Q: What does GGA-PBEsol give for mercury(II) metavanadate in #38 (remark: doubtful)?
A: The hole effective mass (harmonic mean over directions) is 2.642 m_e.

Task: estimate the PBEsol+D3(BJ) result for Be2HgZnSe4 in P3m1.
Answer: hole effective mass (harmonic mean over directions) 0.242 m_e

Q: What does r2SCAN meta-GGA give for PbNbNO₂ in #108?
A: The hole effective mass (harmonic mean over directions) is 0.424 m_e and the ω_max(Γ) of the simulation cell is 900.0 cm^-1.

Task: estimate the vdW-DF3-opt2 result for MgMoO4 in I41/a (remark: doubtful).
Answer: hole effective mass (harmonic mean over directions) 1.806 m_e

Q: What does vdW-DF-cx give for Na₂Li₂BaP₂ in #166?
A: The hole effective mass (harmonic mean over directions) is 0.467 m_e.

Q: What does DFT-LDA give for GaB₂As₂Sb in #156?
A: The hole effective mass (harmonic mean over directions) is 0.186 m_e.

Q: What does OFR2 give for ZnTl₂Cl₂ in #139?
A: The hole effective mass (harmonic mean over directions) is 1.956 m_e.

Task: estimate the GGA-PBEsol result for AgCdAlSe₃ in #8 (remark: doubtful: the gap is so narrow that the bands may be inverted).
Answer: hole effective mass (harmonic mean over directions) 0.811 m_e

Task: estimate the vdW-DF-cx result for Mg₄S₃Te in #8 (remark: doubtful).
Answer: hole effective mass (harmonic mean over directions) 0.655 m_e

Task: estimate the DFT-LDA result for Zn₂HgSbI₃ in #6 (remark: doubtful: the gap is so narrow that the bands may be inverted).
Answer: hole effective mass (harmonic mean over directions) 0.111 m_e

Task: estimate the DFT-LDA result for NaCaP in #129 (remark: doubtful).
Answer: hole effective mass (harmonic mean over directions) 3.671 m_e

Q: What does AK13 give for CsCuCdTe₂ in #67 (remark: doubtful)?
A: The hole effective mass (harmonic mean over directions) is 1.167 m_e.